Task: estimate the r2SCAN+U and HSE06 result for Pb3Fe2F12 in P-1.
Answer: frequency of the strongest IR mode 460 1/cm, absolute infrared intensity of the most intense band 625 km/mol, infrared intensity sum 6211 km/mol and max. polar LO freq. 594 1/cm

Q: What does DFT (r2SCAN) give for Ge₂TeS in #11?
A: The frequency of the strongest IR mode is 110 1/cm, the absolute infrared intensity of the most intense band is 1202 km/mol, the infrared intensity sum is 3163 km/mol and the max. polar LO freq. is 301 1/cm.